Calculated properties

Calculations on the (112) surface plane of orthorhombic uranium molybdenum silicide (UMoSi) [#62] with DFT (r2SCAN) yield a work function of 3.8 eV.
With DFT (r2SCAN), we obtain for trigonal magnesium niobium oxide (Mg5Nb4O15) [#165] an energy of formation of -2.8 eV per atom.
Calculations on the (001) stannite-type Cu2ZnSiTe4 surface with band alignment (HSE06, as a correction to r2SCAN+rVV10) (remark: about 0.3 eV less on a face of like energy) yield a margin for making hydrogen at pH 7 by HSE06 of 0.28 eV.
With r2SCAN+rVV10, we obtain for cubic magnesium cadmium oxide (Mg6Cd2O) [#225] a bulk modulus of 57 GPa.